Calculated properties

PbSi2C3 [P3m1], at 6 GPa
functional: LAK
mean atomic volume: 12.7 A^3/atom

RuMoN2 [P3m1]
functional: GGA-PBEsol
remark: doubtful: it includes the strain energy of another functional's geometry
formation energy from the elements: 0.00 eV/atom

TaLa2SbO8 [No. 8], under biaxial strain of +2% in the (010) plane, other dimensions fixed
functional: r²SCAN
CBM effective mass: 1.42 mₑ

Ge3Si7 [No. 160], -1.6% isotropic strain within the (010) plane
functional: Tersoff (force field)
mean atomic volume: 20.3 A^3/atom